When AcBiFe2O6 (space group R3) is calculated with r²SCAN+rVV10, an upper bound, the energy gain from the polar distortion is 27.9 meV atom⁻¹ and the polarisation switching energy barrier Eb is 27.9 meV atom⁻¹.
When LiH₄BO₄ (space group P2) is calculated with r²SCAN+rVV10, the energy gain from the polar distortion is 202.2 meV atom⁻¹ and the polarisation switching energy barrier Eb is 202.2 meV atom⁻¹.